Calculated properties

* CuGaP2S6 monolayer, CuInP2S6 structure type, homogeneous polarization reversal with the lattice held fixed: r²SCAN+rVV10 (remark: not checked against measurements) energy barrier for polarization switching 217.36 meV per 10-atom cell